## Gd1 Lu1 O3 in #5
r2SCAN results
shear modulus of elasticity: 66 GPa
Young's modulus E: 172 GPa